First-principles data

Q: What does BLYP give for La5TlSeS3 (Cm, #8) (remark: doubtful: it includes the strain energy of another functional's geometry)?
A: The ΔE_mix vs. I4/m La5TlSe4 and I4/m La5TlS4 is 3.578 meV/atom.